Calculated properties

anatase TiO2 (I41/amd), Co on Ti's site by DD-RSH-CAM -> shortest Co–O bond length, q = +4 1.76 Å, magnitude of the Co displacement from its lattice site for defect charge +4 0.39 Å, shortest Co–O bond length, q = +3 1.79 Å, magnitude of the Co displacement from its lattice site for defect charge +3 0.56 Å, shortest Co–O bond length, q = -2 2.04 Å, magnitude of the Co displacement from its lattice site for defect charge -2 0.01 Å
HfO2 (Pca21), Co on Hf's site by r2SCAN (remark: this charge state isn't settled) -> shortest Co–O bond length, q = +2 1.83 Å, magnitude of the Co displacement from its lattice site for defect charge +2 0.33 Å, shortest Co–O bond length, q = +1 1.71 Å, magnitude of the Co displacement from its lattice site for defect charge +1 0.34 Å, shortest Co–O bond length, q = -3 1.97 Å, magnitude of the Co displacement from its lattice site for defect charge -3 0.79 Å